Simulation summary

When rhombohedral Ru-Rh compound Ru₃Rh [R3̄m, #166] is calculated with DFT (PBEsol), the average DOS within approximately ±0.2 eV of the Fermi level is 1.038 states/eV per atom, the average band velocity magnitude at EF is 5.719 10⁵ m/s, the free-carrier plasma energy averaged over all directions is 9.153 eV, the unscreened plasma energy in the basal plane is 9.672 eV, the bare c-axis plasma frequency ωp,c is 8.015 eV and the ρ × λ (directional average) is 4.089 10⁻¹⁶ Ω m².
When trigonal titanium tungsten carbide (TiWC) [P3m1, #156] is calculated with DFT (PBE), the average DOS within approximately ±0.2 eV of the Fermi level is 0.326 states/eV per atom and the average band velocity magnitude at EF is 2.243 10⁵ m/s.
We ran DFT-LDA on orthorhombic Ta-Ti-Ru-Co compound TaTiRu₂Co₂ [Imm2, #44] (biaxially strained by -1.5% in the (010) plane) and found that its average DOS within approximately ±0.2 eV of the Fermi level is 1.215 states/eV per atom.
We ran DFT (PBE) on hexagonal In₂CO [P6̄m2, #187] and found that its average DOS within approximately ±0.2 eV of the Fermi level is 0.137 states/eV per atom.
We ran DFT (PBEsol) on Li2FeNiO4 [I-4m2] (+1.6% biaxial strain in the (110) plane) and found that its average DOS within approximately ±0.2 eV of the Fermi level is 0.582 states/eV per atom, its near-EF spin polarization is -44.40 %, its largest on-site spin moment is 2.879 μB, its total energy per atom referenced to zero strain is 2.536 meV/atom and its mean biaxial stress (tension positive) is 3.774 GPa.
We ran rev-vdW-DF2 on orthorhombic Si₄C₃Ge [Pmm2, #25] (at 6 gigapascals) and found that its average DOS within approximately ±0.2 eV of the Fermi level is 0.129 states/eV per atom.
As measured, Fe3Si (Fm-3m) has an ordered moment of 2.3 μB (D03, for Fe, B site, approximate, neutron diffraction). We ran DFT-LDA on D03 Fe₃Si and found that its average DOS within approximately ±0.2 eV of the Fermi level is 0.854 states/eV per atom, its average band velocity magnitude at EF is 2.238 10⁵ m/s, its near-EF spin polarization is 1.91 % and its largest on-site spin moment is 2.477 μB.
When α-Sn [Fd-3m] is calculated with DFT (PBE), the average DOS within approximately ±0.2 eV of the Fermi level is 0.061 states/eV per atom.